DFT results

HSE run on SiO2/Si(001), Si atom (bonded to 3 O at 1.60 to 1.61 Å and 1 Cl at 2.02 Å; bonded to the added Cl; 3.8 Å into the amorphous SiO2 from the interface) at an O dangling bond (backed by one Si) with Cl in place of the O (charge 0; 4.0 Å into the amorphous SiO2 from the interface) in a stack (remark: one small model of the interface) finished: ground-state IAO charge of Si = 1.68 e